DFT results

We ran r²SCAN on Ba4Mg(CN2)4F2 (P21/c) and found that its heat of formation is -1.4 eV per atom. When Ba3GeS5 (Pnma) is calculated with r2SCAN+rVV10, the heat of formation is -1.9 eV per atom. We ran r²SCAN on TaO₂F (Imma, No. 74) and found that its heat of formation is -3.2 eV per atom. We ran r2SCAN+rVV10 on matlockite-type BaIF and found that its heat of formation is -3.2 eV per atom.